Computed values

amorphous SnO₂ containing an H_i defect, site mean by HISS (remark: a learned potential made the glass; leaves out levels buried in the valence band, so may be too shallow) => occupied KS level of H measured from the conduction-band minimum, q = -1 -2.33 eV